Simulation summary

Crystal  Symmetry  System  Theory  Remark  Result
rhombohedral AlBiO3  R3c, No. 161  Sb atom occupying a Bi lattice site, 7.14% Sb-doped  HSE06  -  a-axis lattice constant 5.368 Å; c 13.41 Å; avg. dopant–NN distance (6 neighbors) 2.371 Å; volumetric strain based on volume per atom 0.334 %
Ag3SbTe4  Pmn21  Hf substituting for Sb, 1 in 4  HSE06  doubtful: it includes the strain energy of another functional's geometry  substitutional energy -1.60 eV
A15 V3Au  Pm-3n  Co substituting for Au, 1 in 8  HSE06  -  density of states within about 0.4 eV of the Fermi energy 0.820 states/eV per atom
ScGe3  Cmcm  (001) surface, 3.8 Å film  PBEsol  -  computed energy gap 0.00 eV